Calculated properties

NbPt3, (100) film, about 9 Å thick, with Pd for the outermost Pt by HSE03 → computed energy gap 0.00 eV
niobium silicide Nb2Si (I4/mcm), (100) face, 9.2 Å film by r2SCAN+SOC → work function φ 3.50 eV
strontium silver copper antimonide Sr2AgCu3Sb4 (P-4m2), neutral Va_Cu (4-fold site), 30-atom cell, from the pure elements by r2SCAN+SOC (remark: doubtful: it includes the strain energy of another functional's geometry) → formation energy E_f 0.19 eV
Rb2CoSe2 (Ibam), neutral Co interstitial, 30-atom cell, from the pure elements by DFT-HSE06 (remark: not the ground state; doubtful: it includes the strain energy of another functional's geometry) → formation energy E_f 1.81 eV
lanthanum zinc vanadium oxide La2ZnVO6 (R-3), neutral antisite vanadium on the lanthanum sublattice, 30-atom cell, from the pure elements by AM05 (remark: doubtful: it includes the strain energy of another functional's geometry) → formation energy E_f 4.82 eV
intermetallic Mn4Co5Cu3Al4 (P-43m) by DFT-r2SCAN → computed energy gap 0.00 eV
YIn2SnSe4 (P2/m), Bi substituting for Sn, 1 in 4 by DFT-PBEsol → substitution energy 0.08 eV
Al3P2As (P-4m2), neutral Va_Al (site 1 of 4), 48-atom cell, from the pure elements by DFT (LDA) (remark: doubtful: it includes the strain energy of another functional's geometry) → formation energy E_f 5.07 eV
RbKAgP (P21/m) by DFT-r2SCAN → length of lattice vector a 6.272 Å, b lattice parameter 6.012 Å, unit cell dimension c 6.510 Å
indium aluminum telluride InAlTe3 (Cc) by RS-DDH → computed width of the largest electronic gap close to EF 1.561 eV, computed HOMO-LUMO energy gap ΔEHL 1.561 eV
intermetallic V2Fe3Pt3 (Pmmm), neutral Va_Fe (site 3 of 3), 32-atom cell by DFT-r2SCAN (remark: doubtful) → mean radial displacement of the defect's first coordination shell (positive outward) -0.028 Å, maximum atomic displacement in the host lattice 0.105 Å
tantalum tungsten molybdenum sulfide Ta2WMoS8 (P3m1), Sb_Ta (site 1 of 2), 1 in 6 by DFT-r2SCAN (remark: doubtful: it includes the strain energy of another functional's geometry) → substitution energy 5.27 eV
intermetallic Mg3Sc4Hf (P4/mmm), neutral Va_Sc (next to 8 Mg and 4 Sc), 32-atom cell by r2SCAN-L → average DOS within approximately ±0.4 eV of the Fermi level 1.127 states/eV per atom
Zn2Ge2P3As (C2) by DFT (LDA) → E_f -0.19 eV atom⁻¹
MgNi4P2 (R-3m), (11-20) surface, 3.8 Å film by DFT-HSE06 → work function φ 4.36 eV
Sn2PtS6 (C2/m) by MACE-MPA-0+D3(BJ) (machine-learned potential) (remark: without LO-TO splitting) → highest Γ-point phonon frequency 331 cm⁻¹
Sr2Zn3As2O2 (I4/mmm), (100) face, 8.1 Å film by DFT-r2SCAN → surface energy per unit area 0.95 J m⁻²
Ti2CO (I41/amd) by MACE-MPA-0 (machine-learned potential) → second-order elastic constant C44 129.2 GPa, polycrystalline Poisson's ratio ν (Hill average) 0.224, longitudinal acoustic velocity (polycrystalline average) 9.055 km s⁻¹, speed of sound (shear waves, polycrystal) 5.399 km s⁻¹, Debye temperature from elastic constants 823.3 K
In2Ga4Te3S3, sheet by TASK (remark: doubtful) → electron affinity χ 3.53 eV
intermetallic ScNi4Au (F-43m) by DFT-PBEsol → E_f -0.42 eV atom⁻¹
palladium zinc arsenide Pd8Zn2As (Immm) by SG4 (remark: doubtful: it includes the strain energy of another functional's geometry) → E_f -0.34 eV atom⁻¹
intermetallic Ti5Ta2Nb (Fmm2), neutral Va_Ti (site 1 of 3), 32-atom cell by DFT-PBEsol → average DOS within approximately ±0.4 eV of the Fermi level 1.517 states/eV per atom
BaRa2Al3Si3H3 (R3) by HLE17 → onset energy of strong light absorption (abs. coeff. 10/μm) 1.849 eV, reflectance R at λ = 589 nm 39.52 %, refractive index n (λ = 589 nm) 4.138, optical extinction coefficient at a wavelength of 589 nm 0.984, refractive index n (λ = 193 nm) 0.918, optical extinction coefficient at a wavelength of 193 nm 1.665
A15 Mo3Sn (Pm-3n), Zr substituting for Mo, 1 in 24 by DFT-HSE06 → average DOS within approximately ±0.4 eV of the Fermi level 0.445 states/eV per atom